Zn at the Σ9 (221)[1-10] symmetric tilt grain boundary in fcc Rh, substituting for Rh 1.7 Å from the boundary plane, one solute atom per 0.87 nm² by r²SCAN (remark: this method missed its lab check) -> energy of the segregated solute minus that of the solute on a substitutional site in bulk Rh -0.10 eV